Computed values

With HSE06, we obtain for a vacant Al site close to the coherent, pseudomorphic Al0.25Ga0.75N/GaN(0001) interface (distance 1.6 Å into the Al0.25Ga0.75N from interface 1, Ga-face GaN(0001) against Al0.25Ga0.75N, site coordinated by 4 N) (remark: one site in one model; this method missed its lab check) an isotropic N-14 hyperfine coupling of the atom with the most spin (charge state -1) of 18.6 MHz.
With HSE06, we obtain for oxygen-vacancy–nitrogen complex near the interface of an amorphous Al2O3 film on amorphous InGaZnO4 (2.5 Å into the a-InGaZnO4 from interface 2) (remark: one site in one model; the defect moves or rebonds away from this site; this method missed its lab check) an isotropic N-14 hyperfine coupling of the atom with the most spin (charge state +4) of 43.9 MHz.
Calculations on N on O's site near the interface of amorphous Al2O3 on amorphous InGa3Zn2O8 (6.3 Å into the amorphous InGa3Zn2O8 from interface 1, at a site bonded to 1 Ga + 2 In + 1 Zn) with HSE06 (remark: one site in one model; this method missed its lab check) yield an isotropic N-14 hyperfine coupling of the atom with the most spin (charge state +4) of 42.7 MHz.
With HSE06, we obtain for near-interface V_Ga, fully strained (pseudomorphic) Al0.5Ga0.5N on GaN(0001) (distance 4.1 Å into the Al0.5Ga0.5N from interface 1, Ga-face GaN(0001) against Al0.5Ga0.5N, site coordinated by 4 N) (remark: one site in one model; the defect moves or rebonds away from this site; this method missed its lab check) an isotropic N-14 hyperfine coupling of the atom with the most spin (charge state +4) of 28.2 MHz.